Calculated properties

compound & space group & system & theory & remark & CBM effective mass [m0] \\
\hline
rhombohedral Y$_{6}$WS$_{12}$ & R$\bar{3}$ & -1.6% biaxial strain in the (0001) plane & GLLB-SC & - & 0.88 \\
hexagonal RbPbAs & P6$_{3}$mc & - & DFT-HSE06 & - & 0.24 \\
tetragonal Zn$_{4}$O$_{3}$S & I$\bar{4}$2m & -1.6% uniaxial strain along [110] & DFT-HSE06 & - & 0.21 \\
rhombohedral CdZn$_{5}$S$_{6}$ & R3 & +4.5% uniaxial strain along [11-20], other dimensions held & DFT-PBEsol & - & 0.15 \\
orthorhombic Al4ZrGeS10 & Amm2 & (100)-plane biaxial strain: +1%, cell clamped out of plane & TASK & doubtful & 1.23 \\
FrLiHgS2 & I-4m2 & on the lattice of FrLiHgSe2 & DFT-r2SCAN & - & 0.21 \\
tetragonal SnCl$_{2}$F & I4/mmm & - & TASK & - & 0.33 \\
tetragonal MgZn$_{4}$STe$_{4}$ & I$\bar{4}$m2 & - & DFT (LDA) & - & 0.10 \\
monoclinic C$_{5}$RuSe$_{5}$ & C2/c & at 8 GPa & rVV10 & - & 0.63 \\
vacancy-ordered double perovskite Cs$_{2}$SnCl$_{6}$ & - & - & LAK & - & 0.55 \\
trigonal NaInHfF$_{6}$ & P312 & +2% biaxial strain in the (10-10) plane & DFT-HSE06 & doubtful & 0.98 \\
trigonal Cd$_{5}$BeSSe$_{5}$ & P3m1 & - & HLE17 & - & 0.17 \\
orthorhombic CuNCO & Cmcm & at 8 GPa & HSE06+D3 & - & 0.54 \\
Rb2GeClBr5 & I4mm & +0.8% biaxial strain in the (001) plane & MGGAC & - & 0.53 \\
monoclinic Au$_{4}$Ga$_{4}$TeSe$_{7}$ & Pm & - & DFT-PBEsol & - & 0.43 \\
tetragonal RbKCdO$_{2}$ & I4mm & - & revTPSS & - & 0.69 \\
CuAlTe2 & I-42d & -1.5% biaxial strain in the (001) plane & DFT-r2SCAN & doubtful & 0.37 \\
monoclinic BaSrAl$_{2}$F$_{10}$ & C2 & on the lattice of BaSrGa2F10 & EV93 & - & 0.56 \\
monoclinic C$_{2}$H$_{4}$N$_{2}$O$_{2}$ & P2$_{1}$/c & at 6 GPa & HLE17 & - & 1.58 \\
alpha-Zn3P2 & P42/nmc & -1.2% uniaxial strain along [001] & DFT-r2SCAN & - & 0.17 \\
tetragonal Na$_{4}$TeO$_{5}$ & I4 & +1% biaxial strain in the (110) plane & DFT-HSE06 & - & 0.48 \\
LiGeBiS3 & P3m1 & - & GAM & - & 0.40 \\
orthorhombic CCl$_{2}$F$_{2}$ & Fdd2 & at 1 GPa & HSE06+D3 & - & 2.43 \\
Rb2CdGeSe4 & I-4 & +3% shear strain between [100] and [001] & DFT-r2SCAN & - & 0.33 \\
monoclinic LiH$_{3}$O$_{2}$ & C2/m & +1.5% biaxial strain in the (001) plane & r²SCAN+D4 & - & 0.56 \\
CuCd2AlTe4 & I-42m & - & DFT-r2SCAN & - & 0.11 \\
trigonal CsHgTlCl$_{6}$ & P312 & +1% uniaxial strain along [11-20] & AM05 & - & 0.89 \\
C10H5Cl2NO2 & P-1 & at 3 GPa & HSE06+D3 & doubtful & 4.80 \\
monoclinic C$_{4}$H$_{10}$F$_{4}$GeS$_{2}$ & P2$_{1}$/c & at 4.5 GPa & r²SCAN+rVV10 & - & 1.69 \\
tetragonal Ga$_{2}$S$_{2}$Te & I4$_{1}$md & -3% biaxial strain in the (110) plane & EV93 & doubtful & 0.52 \\
orthorhombic LaTiNO$_{2}$ & Pmma & - & mBJ & doubtful: the result may have an error that comes from the set-up or the analysis & 0.71 \\
Hf4Pd4TlInSb2 & I-4 & - & DFT-PBEsol & doubtful & 0.47 \\